amorphous In-Ga-Zn oxide (In:Ga:Zn = 2:1:1), O atom (bonded to 1 In and 2 Ga; 2.80 Å from the defect) at an O vacancy holding one H (charge -1; as H on metal; the missing O was bonded to 1 Ga and 2 Zn; nearest metals Zn at 1.6 Å, Ga at 1.6 Å, Zn at 2.2 Å, Zn at 2.6 Å and In at 3.3 Å); HSE06 on r2SCAN geometries (remark: such values missed their lab check; a learned potential made the glass; the structure isn't a minimum in HSE06; it may ionize in a larger cell; metals trap two of the electrons, and in HSE06 such forms are almost never as stable as charge +1); quadrupole coupling C_Q of ¹⁷O 5.53 MHz
amorphous InGaZnO4 of low density (5.53 g/cm³), O atom (bonded to 2 In and 1 Zn; 3.93 Å from the defect) at an O vacancy holding one H (charge +1; as H on metal; the missing O was bonded to 1 In, 1 Ga and 1 Zn; nearest metals Zn at 1.9 Å, In at 2.1 Å, Ga at 2.7 Å, Zn at 3.4 Å and Zn at 3.4 Å); r2SCAN (remark: such values missed their lab check; a learned potential made the glass; includes a lasting rearrangement of the glass; the sign means little, as η is near 1); quadrupole coupling C_Q of ¹⁷O -4.02 MHz; field-gradient asymmetry η 0.93
amorphous In-Ga-Zn-O (In:Ga:Zn = 1:3:2), O atom (bonded to 2 Ga and 1 Zn; 3.58 Å from the defect) at an O vacancy holding one H (charge -1; as H on metal; the missing O was bonded to 2 In and 1 Ga; nearest metals In at 1.4 Å, In at 1.8 Å, Ga at 2.3 Å, Zn at 3.4 Å and Zn at 3.4 Å); r2SCAN (remark: such values missed their lab check; a learned potential made the glass; metals trap two of the electrons, and in HSE06 such forms are almost never as stable as charge +1); quadrupole coupling C_Q of ¹⁷O 5.55 MHz; field-gradient asymmetry η 0.78
amorphous In-Zn oxide (In:Zn = 1:3), O atom (bonded to 1 In and 3 Zn; 2.88 Å from the defect) at an O vacancy holding one H (charge -1; as H on metal; the missing O was bonded to 1 In and 3 Zn; nearest metals Zn at 2.0 Å, Zn at 2.1 Å, Zn at 2.4 Å, In at 2.5 Å and Zn at 3.1 Å); r2SCAN (remark: such values missed their lab check; a learned potential made the glass; it may ionize in a larger cell; metals trap two of the electrons, and in HSE06 such forms are almost never as stable as charge +1; includes a lasting rearrangement of the glass); quadrupole coupling C_Q of ¹⁷O -1.34 MHz; field-gradient asymmetry η 0.21
amorphous In-Ga-Zn-O (In:Ga:Zn = 1:1:4), O atom (bonded to 1 In and 2 Zn; 3.82 Å from the defect) at interstitial H (charge -1; as H on metal; nearest metals Zn at 1.7 Å, In at 2.0 Å, Zn at 2.4 Å, Zn at 3.1 Å and Ga at 3.3 Å); HSE06 on r2SCAN geometries (remark: such values missed their lab check; a learned potential made the glass; usually not the lowest form at this charge); quadrupole coupling C_Q of ¹⁷O 4.65 MHz
amorphous In-Ga-Zn-O (In:Ga:Zn = 3:1:2), O atom (bonded to 2 In and 1 Ga; 2.60 Å from the defect) at an O vacancy holding one H (charge -1; as H on metal; the missing O was bonded to 3 In and 1 Zn; nearest metals In at 1.7 Å, In at 2.1 Å, In at 2.5 Å, In at 2.7 Å and Zn at 3.7 Å); LAK on r2SCAN geometries (remark: such values missed their lab check; a learned potential made the glass; it may ionize in a larger cell; metals trap two of the electrons, and in HSE06 such forms are almost never as stable as charge +1); quadrupole coupling C_Q of ¹⁷O 4.79 MHz
amorphous In-Ga-Zn-O (In:Ga:Zn = 5:1:6), O atom (bonded to 1 Ga and 3 Zn at 1.82 to 2.10 Å), no defects, quench #4; HSE06 on r2SCAN geometries (remark: such values missed their lab check; a learned potential made the glass); quadrupole coupling C_Q of ¹⁷O 4.19 MHz
amorphous In-Ga-Zn-O (In:Ga:Zn = 2:2:1), O atom (bonded to 1 In and 2 Ga at 1.84 to 2.09 Å), no defects, quench #2; HSE06 on r2SCAN geometries (remark: such values missed their lab check; a learned potential made the glass); quadrupole coupling C_Q of ¹⁷O 6.35 MHz
amorphous In-Ga mixed oxide with a molar In-to-Ga ratio of 1:1, O atom (bonded to 4 In; to 3 In without the defect; 3.02 Å from the defect) at an O vacancy holding one H (charge -1; as H on metal; the missing O was bonded to 3 In and 1 Ga; nearest metals Ga at 1.7 Å, In at 1.8 Å, In at 2.5 Å, Ga at 3.6 Å and Ga at 3.7 Å); r2SCAN (remark: such values missed their lab check; a learned potential made the glass; metals trap two of the electrons, and in HSE06 such forms are almost never as stable as charge +1); quadrupole coupling C_Q of ¹⁷O -3.29 MHz; field-gradient asymmetry η 0.49
amorphous In-Ga-Zn-O (In:Ga:Zn = 3:2:1), O atom (bonded to 2 In and 1 Ga; 3.62 Å from the defect) at interstitial H (charge +1; as a hydroxyl; nearest metals In at 2.5 Å, In at 2.7 Å, In at 2.7 Å, In at 2.9 Å and Ga at 2.9 Å); HSE06 on r2SCAN geometries (remark: such values missed their lab check; a learned potential made the glass); quadrupole coupling C_Q of ¹⁷O 3.50 MHz
amorphous Ga-Zn mixed oxide with a molar Ga-to-Zn ratio of 1:5, O atom (bonded to 1 Ga and 2 Zn; 3.83 Å from the defect) at an O vacancy holding two H (charge +2; as one H on metal and a hydroxyl; the missing O was bonded to 2 Ga and 1 Zn; nearest metals Ga at 1.4 Å, Zn at 1.9 Å, Ga at 2.3 Å, Zn at 3.6 Å and Zn at 3.6 Å); r2SCAN (remark: such values missed their lab check; a learned potential made the glass; includes a lasting rearrangement of the glass); quadrupole coupling C_Q of ¹⁷O 5.09 MHz; field-gradient asymmetry η 0.24
amorphous In-Ga-Zn-O (In:Ga:Zn = 4:1:1), O atom (bonded to 1 In, 1 Ga and 2 Zn; 2.82 Å from the defect) at an O vacancy holding one H (charge -1; as H on metal; the missing O was bonded to 2 In, 1 Ga and 1 Zn; nearest metals Zn at 1.8 Å, In at 1.8 Å, Zn at 2.5 Å, In at 2.7 Å and In at 3.5 Å); HSE06 on r2SCAN geometries (remark: such values missed their lab check; a learned potential made the glass; it may ionize in a larger cell; metals trap two of the electrons, and in HSE06 such forms are almost never as stable as charge +1); quadrupole coupling C_Q of ¹⁷O 3.56 MHz
amorphous Ga-Zn mixed oxide with a molar Ga-to-Zn ratio of 5:1, O atom (bonded to 3 Ga; 2.73 Å from the defect) at an O vacancy (charge 0; the missing O was bonded to 3 Ga; nearest metals Ga at 1.6 Å, Ga at 1.6 Å, Ga at 2.3 Å, Ga at 3.3 Å and Ga at 3.7 Å); HSE06 on r2SCAN geometries (remark: such values missed their lab check; a learned potential made the glass); quadrupole coupling C_Q of ¹⁷O 6.01 MHz
amorphous In-Ga-Zn oxide (In:Ga:Zn = 4:2:3), O atom (bonded to 1 In, 1 Ga and 2 Zn; 3.92 Å from the defect) at interstitial H (charge -1; as H on metal; nearest metals In at 1.9 Å, Ga at 2.0 Å, Ga at 2.1 Å, Ga at 2.8 Å and Zn at 3.4 Å); LAK on r2SCAN geometries (remark: such values missed their lab check; a learned potential made the glass; usually not the lowest form at this charge); quadrupole coupling C_Q of ¹⁷O -2.03 MHz
amorphous In-Zn oxide (In:Zn = 1:5), O atom (bonded to 4 Zn at 1.99 to 2.12 Å), defect-free, quenched sample 1; r2SCAN with semicore states (remark: such values missed their lab check; a learned potential made the glass); quadrupole coupling C_Q of ¹⁷O -2.27 MHz
amorphous In-Ga-Zn oxide (In:Ga:Zn = 1:3:6), O atom (bonded to 1 Ga and 2 Zn at 1.85 to 1.94 Å) (the higher in coupling of 2 such), defect-free, quenched sample 3; r2SCAN (remark: such values missed their lab check; a learned potential made the glass); quadrupole coupling C_Q of ¹⁷O 5.81 MHz; field-gradient asymmetry η 0.16
amorphous In-Ga-Zn-O (In:Ga:Zn = 10:1:1), O atom (bonded to 3 In at 2.09 to 2.18 Å), no defects, quench #2; LAK on r2SCAN geometries (remark: such values missed their lab check; a learned potential made the glass); quadrupole coupling C_Q of ¹⁷O 4.80 MHz
amorphous In-Ga-Zn oxide (In:Ga:Zn = 1:1:2), O atom (bonded to 2 In and 1 Ga; 3.75 Å from the defect) at an O vacancy holding one H (charge -1; as H on metal; the missing O was bonded to 2 In and 2 Zn; nearest metals In at 1.7 Å, Zn at 1.9 Å, Zn at 2.0 Å, Zn at 2.6 Å and Zn at 3.3 Å); LAK on r2SCAN geometries (remark: such values missed their lab check; a learned potential made the glass; it may ionize in a larger cell; metals trap two of the electrons, and in HSE06 such forms are almost never as stable as charge +1; includes a lasting rearrangement of the glass); quadrupole coupling C_Q of ¹⁷O 3.29 MHz
amorphous In-Zn mixed oxide with a molar In-to-Zn ratio of 2:1, O atom (bonded to 2 In and 2 Zn; 2.95 Å from the defect) at interstitial H (charge -1; as H on metal; nearest metals Zn at 1.7 Å, In at 1.8 Å, Zn at 3.0 Å, In at 3.2 Å and In at 3.3 Å); HSE06 on r2SCAN geometries (remark: such values missed their lab check; a learned potential made the glass; usually not the lowest form at this charge; the sign means little, as η is near 1); quadrupole coupling C_Q of ¹⁷O -1.70 MHz
amorphous-phase In2O3, O atom (bonded to 4 In at 2.11 to 2.26 Å), no defects, quench #1; r2SCAN with semicore states (remark: such values missed their lab check; a learned potential made the glass); quadrupole coupling C_Q of ¹⁷O 1.70 MHz